| Crystal | Space group | Case | Theory | Atomic volume [Å3/atom] |
|---|---|---|---|---|
| PdPt3Ge2Si2 | Pm, No. 6 | (010) plane strained biaxially by +1.5% | r²SCAN | 15.9 |
| Ba2InNbO6 (barium indium niobate) | P4/mmm, No. 123 | - | r²SCAN | 14.5 |